Calculated properties

crystal  symmetry  functional  remark  result
Zn$_{2}$NCl  P-4m2  DFT (PBEsol)  doubtful: the gap is so narrow that the bands may be inverted  conduction-band effective mass 0.12 mₑ
W3Co3Ge2Si  P-62m  PET-OMat-S (machine-learned potential)  -  ΔE$_{f}$ -0.1 eV/atom